DFT results

* Al in place of one Ir atom in the top plane of the Ir(111) surface: r2SCAN+rVV10 on rescaled rev-vdW-DF2 geometries (remark: the same calculation in rev-vdW-DF2 missed its lab check on pure metals) Al_Ir defect formation energy with chemical potentials from solid Al and solid Ir -1.94 eV, segregation energy E_seg with respect to the same type of site at a depth of 4.4 Å (negative if this site is favoured) -0.49 eV
* Ru(0001) with one top-layer Ru atom replaced by Si: rev-vdW-DF2 (remark: this method missed its lab check on pure metals) Si_Ru defect formation energy with chemical potentials from solid Si and solid Ru -1.58 eV, segregation energy E_seg with respect to the same type of site at a depth of 4.2 Å (negative if this site is favoured) -1.31 eV
* substitutional Sb at the Ni site 3.8 Å below the Si-terminated NiSi2(111) surface: r2SCAN+rVV10 on rescaled rev-vdW-DF2 geometries (remark: the same calculation in rev-vdW-DF2 missed its lab check on pure metals; metastable, as a structure with a displaced host atom lies lower) incorporation energy of Sb in place of Ni (Sb supplied by gaseous SbH3 minus 3/2 H2, removed atom added to the ferromagnetic Ni crystal) 4.80 eV
* Sb in place of one Zr atom 4.3 Å below the Si-terminated ZrSi2(021) surface, axes c < a < b: RPBE on rescaled rev-vdW-DF2 geometries (remark: the same calculation in rev-vdW-DF2 missed its lab check on pure metals) substitution energy E_sub with SbH3 gas minus 3/2 H2 as the Sb reservoir and solid Zr as the Zr reservoir 3.99 eV
* substitutional Ag at a site 4.6 Å below the Nb(110) surface: RPBE on rescaled rev-vdW-DF2 geometries (remark: the same calculation in rev-vdW-DF2 missed its lab check on pure metals) Ag_Nb defect formation energy with chemical potentials from solid Ag and solid Nb 0.57 eV
* one Nb-for-Si substitution 0.6 Å deep in C54-type TiSi2(111) with Si termination, lattice constants ordered a < b < c: rev-vdW-DF2 (remark: this method missed its lab check on pure metals; the clean surface is partly reconstructed) Nb_Si defect formation energy with chemical potentials from solid Nb and solid Si 1.88 eV, segregation energy E_seg with respect to the same type of site at a depth of 4.4 Å (negative if this site is favoured) 0.42 eV
* Pt in place of one Mo atom 1.1 Å below the Si-terminated tetragonal MoSi2(112) surface: rev-vdW-DF2 (remark: this method missed its lab check on pure metals) Pt_Mo defect formation energy with chemical potentials from solid Pt and solid Mo 0.30 eV, segregation energy E_seg with respect to the same type of site at a depth of 5.0 Å (negative if this site is favoured) -0.99 eV
* CsCl-type RuSi(110) slab with one Al-for-Ru substitution 4.2 Å below its Ru/Si-terminated surface: rev-vdW-DF2 (remark: this method missed its lab check on pure metals) Al_Ru defect formation energy with chemical potentials from solid Al and solid Ru 2.29 eV
* substitutional B at a site 4.0 Å below the Rh(110) surface, B moves off-site on relaxation: BEEF-vdW on rescaled rev-vdW-DF2 geometries (remark: the same calculation in rev-vdW-DF2 missed its lab check on pure metals) substitution energy E_sub with BH3 gas minus 3/2 H2 as the B reservoir and solid Rh as the Rh reservoir 0.05 eV, segregation energy E_seg with respect to the same type of site at a depth of 5.2 Å (negative if this site is favoured) 0.00 eV
* Mo(110) with one top-layer Mo atom replaced by P: BEEF-vdW on rescaled rev-vdW-DF2 geometries (remark: the same calculation in rev-vdW-DF2 missed its lab check on pure metals) substitution energy E_sub with PH3 gas minus 3/2 H2 as the P reservoir and solid Mo as the Mo reservoir -1.89 eV, segregation energy E_seg with respect to the same type of site at a depth of 4.4 Å (negative if this site is favoured) -1.84 eV
* H in place of one Cu atom in the top plane of the Cu(111) surface, H sits at the side of the vacancy, whose formation is included: BEEF-vdW on rescaled rev-vdW-DF2 geometries (remark: the same calculation in rev-vdW-DF2 missed its lab check on pure metals; metastable, as the impurity lies lower away from the site) substitution energy (H taken from gaseous ½ H2, Cu returned to solid Cu) 1.09 eV, segregation energy E_seg with respect to the same type of site at a depth of 4.1 Å (negative if this site is favoured) -0.28 eV
* substitutional Hf at the Ta site 1.2 Å below the Si-terminated TaSi2(10-12) surface: BEEF-vdW on rescaled rev-vdW-DF2 geometries (remark: the same calculation in rev-vdW-DF2 missed its lab check on pure metals) Hf_Ta defect formation energy with chemical potentials from solid Hf and solid Ta -0.31 eV, segregation energy E_seg with respect to the same type of site at a depth of 4.2 Å (negative if this site is favoured) -0.37 eV
* Ga in place of one Ni atom 0.3 Å below the Ni/Si-terminated NiSi(111) surface, axes b < a < c, Ga relaxes off the site: BEEF-vdW on rescaled rev-vdW-DF2 geometries (remark: the same calculation in rev-vdW-DF2 missed its lab check on pure metals) incorporation energy of Ga in place of Ni (Ga supplied by gaseous GaH3 minus 3/2 H2, removed atom added to the ferromagnetic Ni crystal) -0.66 eV, segregation energy E_seg with respect to the same type of site at a depth of 4.0 Å (negative if this site is favoured) -1.60 eV
* one Sb-for-Si substitution 4.4 Å deep in tetragonal WSi2(112) with Si termination: BEEF-vdW on rescaled rev-vdW-DF2 geometries (remark: the same calculation in rev-vdW-DF2 missed its lab check on pure metals) substitution energy E_sub with SbH3 gas minus 3/2 H2 as the Sb reservoir and solid Si as the Si reservoir 0.78 eV
* Si in place of one Mo atom 2.4 Å below the Si-terminated Mo3Si(110) surface: rev-vdW-DF2 (remark: this method missed its lab check on pure metals) Si_Mo defect formation energy with chemical potentials from solid Si and solid Mo 0.96 eV, segregation energy E_seg with respect to the same type of site at a depth of 4.1 Å (negative if this site is favoured) -0.10 eV
* Al-terminated RuAl(100) surface with one Al atom at 5.8 Å depth replaced by Hf: rev-vdW-DF2 (remark: this method missed its lab check on pure metals) Hf_Al defect formation energy with chemical potentials from solid Hf and solid Al -0.45 eV
* Ni in place of one Co atom 3.0 Å below the Co/Si-terminated CoSi(100) surface: BEEF-vdW on rescaled rev-vdW-DF2 geometries (remark: the same calculation in rev-vdW-DF2 missed its lab check on pure metals; the clean slab may be magnetic) substitution energy (Ni taken from ferromagnetic solid Ni, Co returned to ferromagnetic solid Co) 0.05 eV
* substitutional Ru at the Al site 2.5 Å below the Al/Sc-terminated Al3Sc(111) surface: RPBE on rescaled rev-vdW-DF2 geometries (remark: the same calculation in rev-vdW-DF2 missed its lab check on pure metals) Ru_Al defect formation energy with chemical potentials from solid Ru and solid Al -0.11 eV, segregation energy E_seg with respect to the same type of site at a depth of 4.9 Å (negative if this site is favoured) 0.06 eV
* substitutional As at the Ir site 0.8 Å below the Si-terminated IrSi(011) surface, unit cell with b < a < c, As leaves the site during geometry optimization: r2SCAN+rVV10 on rescaled rev-vdW-DF2 geometries (remark: the same calculation in rev-vdW-DF2 missed its lab check on pure metals; metastable, as the impurity lies lower away from the site) substitution energy E_sub with AsH3 gas minus 3/2 H2 as the As reservoir and solid Ir as the Ir reservoir 0.40 eV
* substitutional Br at the Al site 2.1 Å below the Al/Ni-terminated NiAl(110) surface: r2SCAN+rVV10 on rescaled rev-vdW-DF2 geometries (remark: the same calculation in rev-vdW-DF2 missed its lab check on pure metals) E_f(Br_Al) vs. HBr(g) − 0.5 H2(g) and solid Al 4.83 eV, segregation energy E_seg with respect to the same type of site at a depth of 4.2 Å (negative if this site is favoured) -0.12 eV
* substitutional H at a top-layer Si site of the Si-terminated CoSi2(111) surface, H sits at the side of the vacancy, whose formation is included: rev-vdW-DF2 (remark: this method missed its lab check on pure metals; the thin clean slab is slightly more stable with its upper planes slid; metastable, as the impurity lies lower away from the site) substitution energy (H taken from gaseous ½ H2, Si returned to solid Si) 1.45 eV, segregation energy E_seg with respect to the same type of site at a depth of 6.1 Å (negative if this site is favoured) -0.69 eV